Computed values

G₀W₀@HSE06 run on In₄(P₂S₆)₃ (space group P2₁/c, #14), on the r2SCAN+rVV10 structure finished: calculated lowest direct bandgap = 3.20 eV
DD-RSH-CAM with spin-orbit coupling run on cubic BSb, on the r2SCAN structure finished: calculated lowest direct bandgap = 3.15 eV
evGW0 run on anduoite (RuAs₂), on the r2SCAN structure finished: calculated lowest direct bandgap = 1.15 eV
LC-ωPBE run on K2AgVS4 (space group Fddd), on the r2SCAN+rVV10 structure finished: calculated lowest direct bandgap = 7.17 eV
r²SCANh run on Ruddlesden-Popper Sr₂TiO₄, on the r2SCAN structure finished: calculated lowest direct bandgap = 3.43 eV
revPBE run on CaSnO3 (space group Pnma) finished: calculated lowest direct bandgap = 2.34 eV
SCAN run on 2H-SnS2 (space group P-3m1) finished: calculated lowest direct bandgap = 2.17 eV; vs experiment: smallest direct gap = 2.88 eV (CdI2 type (C6), direct transition, optical absorption)
B3LYP run on rock-salt EuTe (space group Fm-3m) finished: calculated lowest direct bandgap = 2.37 eV